At the r²SCAN level, rock-salt BaTe (space group Fm-3m) (+2.4% uniaxial strain along [001], other dimensions held) shows a strain energy E_s of 5.211 meV atom⁻¹ and a uniaxial stress (tension positive) of 1.491 GPa. At the LDA level, orthorhombic Hg2ZnTe3 (space group #44) shows a calculated energy band gap of 0.00 eV. According to r²SCAN, trigonal VSnPtSe6 (space group #156) (under biaxial strain of +1% in the (0001) plane) has an electronic DOS in a window of about ±0.2 eV centered on the Fermi energy of 0.358 states/eV per atom, a spin polarization P close to the Fermi level of 74.80 % and a largest single-site spin moment (m_max) of 1.725 Bohr magnetons. At the PET-MAD-S 1.6 (machine-learned potential) level, monoclinic HfWO4 (space group #4) (under biaxial strain of +3% in the (001) plane) shows a mean atomic volume of 11.3 Å³ per atom. According to PET-OMAD-S+D3(BJ) (machine-learned potential), monoclinic LiPSe2 (space group #9) has an elastic Debye temperature θ_D of 297.4 K. At the PBEsol level, tetragonal Mn3BN3 (space group #123) (remark: doubtful) shows a formation energy per atom of -0.16 eV atom⁻¹. According to r²SCAN, orthorhombic IrGe (space group #62) (under biaxial strain of +1% in the (001) plane) has a longest Ir–neighbour distance in the first coordination sphere of 3.171 Å and a lattice strain perpendicular to the (001) planes of -1.087 %. At the PBE level, monoclinic TiSiO4 (space group #3) (under biaxial strain of +2% in the (010) plane) (remark: doubtful) shows a harmonic mean of the directional hole effective masses of 2.101 mₑ. At the PBEsol level, orthorhombic WTaO4 (space group #31) (at 12 gigapascals) shows an electronic DOS in a window of about ±0.4 eV centered on the Fermi energy of 0.209 states/eV per atom and a ΔH relative to I-4m2 of 0.890 meV atom⁻¹. At the r²SCAN level, monoclinic Zr2TiNiSi4 (space group #6) (uniaxial strain ∥ [010]: -3%) shows a mean atomic volume of 15.3 Å³ per atom. At the revPBE level, GaAl (space group P-3m1) shows an electronic DOS in a window of about ±0.2 eV centered on the Fermi energy of 0.398 states/eV per atom. At the PBEsol level, HfSiC2 (space group P63mc) shows a formation energy per atom of -0.06 eV atom⁻¹. At the PBE0@PBE level, monoclinic ordered AlP0.25As0.75 (space group #8) ((001) in-plane biaxial strain of -2.25%, no out-of-plane cell relaxation) shows a calculated energy band gap of 2.89 eV. At the PBEsol level, cubic Sr2HfPbO6 (space group #225) shows a min. optical phonon freq. at Γ (imag. as negative) of -186.2 cm⁻¹. At the PET-OMAD-S (machine-learned potential) level, an atomically thin sheet of YCl3 (biaxially strained in plane by +0.75%) shows a strain energy E_s of 0.444 meV atom⁻¹ and an avg. in-plane σ_2D (tension > 0) of 0.183 N/m. According to MS2, pyrochlore Lu2Ti2O7 has a m_e* of 0.93 mₑ. According to r²SCAN, monoclinic ordered GeS0.75Se1.25 (space group #5) (under biaxial strain of -2% in the (001) plane) has a m_e* of 1.00 mₑ. According to LDA, monoclinic TaMoSe4 (space group #6) has an electronic DOS in a window of about ±0.2 eV centered on the Fermi energy of 0.553 states/eV per atom. Measurements on BaMoO4 (I41/a) find a formation enthalpy of -370 kcal/mol (298 K). At the LDA level, tetragonal BaMoO4 (remark: doubtful: it includes the strain energy of another functional's geometry) shows a formation energy per atom of -2.86 eV atom⁻¹. According to PET-OMAD-S (machine-learned potential), rhombohedral MgSnN2 (space group #160) (at 10 gigapascals) has a min. optical phonon freq. at Γ (imag. as negative) of 115.2 cm⁻¹. At the GLLB-SC level, SnGe3Se8 (space group P-4) shows a m_e* of 0.52 mₑ. According to PW91, orthorhombic ordered Sn0.5Ge0.5 (space group #51) (shear strain of +2.25% between the [100] and [010] directions) (remark: doubtful) has an electronic DOS in a window of about ±0.2 eV centered on the Fermi energy of 0.121 states/eV per atom. At the LDA level, orthorhombic TlGaSe2 (space group #23) (remark: doubtful: it includes the strain energy of another functional's geometry) shows a formation energy per atom of -0.31 eV atom⁻¹. According to HSE06@PBE, orthorhombic HfSnO4 (space group #65) has a calculated energy band gap of 4.20 eV.